Computed values

Task: estimate the HSE06 result for Ba2MgSn (Fm-3m).
Answer: computed electronic band gap 0.00 eV

Task: estimate the r2SCAN result for CrMnCoGe (F-43m).
Answer: 4s-projected electron count per Ge site in the occupied bands 1.4, centroid of the occupied Ge 4s PDOS (EF = 0) -10.09 eV, 4p-projected electron count per Ge site in the occupied bands 3.3 and centroid of the occupied Ge 4p PDOS (EF = 0) -4.59 eV

Q: What does r2SCAN give for Hf5AgSn3 (P63/mcm)?
A: The average Bader volume of Hf is 16.9 Å^3, the average Bader volume of Ag is 21.2 Å^3 and the average Bader volume of Sn is 27.8 Å^3.

Q: What does r2SCAN+rVV10 give for TlNpBr4 (C2/c)?
A: The in-plane electron mass is 20 m0, the conduction-band density-of-states effective mass is 13 m0, the effective conduction band density of states (300 K) is 1.2e+21 per cm³, the energy difference from the first conduction band to the next with the same spin is 0.00 eV, the energy separation to the opposite-spin conduction band minimum is 0.76 eV and the hole eff. mass is 8.5 m0.